Calculated properties

Q: What does LAK give for Sc2PbSnO6 [R3] (+1% biaxial strain in the (0001) plane)?
A: The computed minimum direct band gap is 2.992 eV.